At the r²SCAN+rVV10 level, the etch step (*Si)3CF + H(g) → (*Si)2CHF + *Si• (H• breaking the C-Si back bond, from the C side) on 4H-SiC(000-1) slab whose top-layer C atoms are each capped with a single F (0.98 nm² cell) (remark: on the hexagonally stacked one of this polytype's two terraces) shows a zero-point vibrational energy (ZPVE) correction to the pre-reaction adsorption energy of 0.02 eV and a zero-point energy correction to the reaction energy relative to the separated reactants of 0.26 eV.
At the r²SCAN+rVV10 level, the reaction Zn(C2H5)2(g) → ZnC2H5* + C2H5* (dissociative adsorption; ZnC2H5 goes to the Al adatom and C2H5 to the Al rest atom) at an adatom and the nearest rest atom (bare Al and bare Al) on clean AlN(0001)-(2×2) surface with Al adatoms (1.00 nm² cell) shows a ΔZPE of adsorption prior to reaction of -0.05 eV and a ZPE correction to the reaction energy, separated reactants to product of -0.02 eV.
According to r²SCAN+rVV10, the reaction O-H* + WF6 → O-WF5* + HF (first ligand exchange) on hydroxylated rutile SnO2(110), with 4.7 terminal OH and 4.7 bridging OH per nm² (1.29 nm² cell) (remark: other bonds change too; sensitive to the slab's thickness) has a zero-point vibrational energy (ZPVE) correction to the adsorption energy of the reactant before it reacts of 0.09 eV.
At the r²SCAN+rVV10 level, the etch step (*Si)(*SiH)2SiBr + HCl(g) → (*Si)(*SiH)SiBrCl + *SiH2 (HCl breaking the Si-Si chain bond) on H/Si(110) at a coverage of one H on every top-layer Si atom (1.25 nm² cell) shows a zero-point vibrational energy (ZPVE) correction to the pre-reaction adsorption energy of 0.03 eV and a zero-point energy correction to the reaction energy relative to the separated reactants of 0.06 eV.